DFT results

an intermetallic TaNb11(0 0 1) slab (Immm) (slab thickness = 9.8 Å) was studied in PBEsol, where its work function equals 3.66 eV.
Within HSEsol, the (0001) surface of Au2CuZn4 (R-3m) (13.6 Å film) is found to have a work function of 4.11 eV.
Within r2SCAN, the (110) surface of Ba5Ca (Amm2) (9.1 Å film) (remark: doubtful: the cells may differ in a second way, such as a distortion that only some of them made, so their differences needn't come from the stated change) is found to have a work function of 2.27 eV.
A sheet of Zr3TaSe8 was studied in r2SCAN, where its work function equals 5.08 eV.
The (010) surface of CrPd2Au6 (C2/m) (7.9 Å film) was studied in TASK (remark: not the ground state), where its work function equals 4.54 eV.
Within HSE06, a (0001) film of Ta2Nb5 (about 13 Å thick ({111} on the underlying cubic axes), with V for the outermost Ta) (remark: doubtful: the result may owe much to the strain of another method's geometry) is found to have a work function of 4.12 eV.
Within SG4, an intermetallic Ti4IrRh(1 0 1) slab (P4/mmm) (slab thickness = 8.7 Å) is found to have a work function of 3.20 eV.
The (11-20) surface of YRhAl4Ge2 (R-3m) (4.1 Å film) was studied in optB88-vdW, where its work function equals 4.22 eV.
The (1 1 0) surface of indium tin selenide InSn2Se4 (I-42d) (slab thickness = 10.4 Å) was studied in HSE06, where its work function equals 5.02 eV.
Within r2SCAN, an intermetallic KBaBi(10-10) slab (P63/mmc) (slab thickness = 10.5 Å) is found to have a work function of 3.30 eV.
A slab cut parallel to the (100) plane of intermetallic AgCu4Al2 (thickness t ≈ 8 Å (ordered-cell indices), Rh substitution at the outermost Ag sites) was studied in HISS, where its work function equals 4.32 eV.
A slab cut parallel to the (110) plane of intermetallic Hf2Pt2GaBi (thickness of about 9 Å, with substitution of the outermost Bi by As) was studied in r2SCAN, where its work function equals 4.18 eV.
Within HSE06, the (11-20) surface of Hf4GaSnN2 (P-6m2) (4.8 Å film) is found to have a work function of 3.45 eV.
Within TASK, the (0 1 0) surface of titanium vanadium silicide Ti2VSi3 (Amm2) (slab thickness = 7.5 Å) is found to have a work function of 4.17 eV.
an intermetallic Y2InSn2(1 0 0) slab (P4/mbm) (slab thickness = 3.9 Å) was studied in r2SCAN, where its work function equals 4.59 eV.
Within HSE06, the (0 0 1) surface of tungsten nickel silicide WNiSi (Pnma) (slab thickness = 13.9 Å) is found to have a work function of 4.50 eV.
an intermetallic Ta2VW3(1 1 0) slab (P4/mmm) (slab thickness = 6.7 Å) was studied in HSE12s, where its work function equals 4.96 eV.
A slab cut parallel to the (001) plane of intermetallic BaRhIn2 (thickness of about 8 Å, with substitution of the outermost In by Ga) was studied in r2SCAN, where its work function equals 3.56 eV.
Within HSE06, a (0001) film of Ag3Cu (about 9 Å thick, with Zn for the outermost Ag) (remark: doubtful) is found to have a work function of 4.38 eV.
A nanosheet of β-technetium trichloride (number of layers: 1) was studied in r2SCAN, where its work function equals 5.62 eV.
Within HISS, an intermetallic Au5Ag6Ga(0 0 1) slab (Immm) (slab thickness = 11.9 Å) is found to have a work function of 4.56 eV.
The (11-20) surface of indium chromium oxide InCrO2 (R-3m) (slab thickness = 7.5 Å) was studied in HSE06 (remark: doubtful), where its work function equals 3.54 eV.
Within AM05, a (100) film of BaAg2GaGe (about 9 Å thick (on the ordered crystal's own axes), with Zn for the outermost Ag) is found to have a work function of 2.95 eV.
an intermetallic PtAg5(1 1 0) slab (P4/mmm) (slab thickness = 8.0 Å) was studied in PBEsol, where its work function equals 4.60 eV.
A (001) film of Ba2CoN2 (about 13 Å thick (on the ordered crystal's own axes), with O for the outermost N) was studied in PBEsol+SOC (remark: doubtful), where its work function equals 1.29 eV.
Within HISS, the (010) surface of SrCa2In2Ge (Cmcm) (5.8 Å film) is found to have a work function of 2.83 eV.
Within HSEsol, an intermetallic Sr2Au2Al(1 0 0) slab (Fdd2) (slab thickness = 10.8 Å) is found to have a work function of 2.97 eV.
Within HISS, the (10-10) surface of TiNi3Zn2 (P-3m1) (7.1 Å film) is found to have a work function of 3.97 eV.
The (1 0 0) surface of manganese silver sulfide MnAg3S4 (I-42m) (slab thickness = 14.0 Å) was studied in TASK, where its work function equals 5.93 eV.
A slab cut parallel to the (100) plane of yttrium palladium silicide YPd2Si2 (thickness of about 8 Å, with substitution of the outermost Pd by Ni) was studied in optB86b-vdW, where its work function equals 4.29 eV.
Within r2SCAN+D3(BJ), the (010) surface of VMo2 (Cmcm) (6.5 Å film) is found to have a work function of 4.70 eV.
Within SCAN+rVV10, the (1 0 0) surface of yttrium iridium silicide Y2IrSi2 (P4/mbm) (slab thickness = 12.9 Å) is found to have a work function of 3.42 eV.